Calculated properties

Formula; Case; Theory; Remark; log10 uptake rate on Mo(110) minus log10 uptake rate on Si3N4 at 150 °C; log10 uptake rate on Mo(110) minus log10 uptake rate on Si3N4 at 250 °C; log10 uptake rate on Mo(110) minus log10 uptake rate on Si3N4 at 350 °C
bare Mo(110) against amorphous Si3N4 having 4.3 NH2 and 4.3 NH sites per nm²; "initial uptake of dicarbonyl(methylcyclopentadienyl)(nitrosyl)molybdenum after the inhibitor acetylacetone (enol) (100 Pa; a full layer wherever it stays), precursor at 10 Pa"; transition-state theory on optB88-vdW//r2SCAN+rVV10 (no better than guessing on published processes); "r2SCAN+rVV10 missed its lab check on sticking probabilities; first steps on ideal surfaces, not a film's selectivity; one patch of a glass that a learned potential made; the slab has a lower form; this approach missed its lab check on selectivity; uptake on Mo(110) is rough"; -11.9; -10.2; -9.0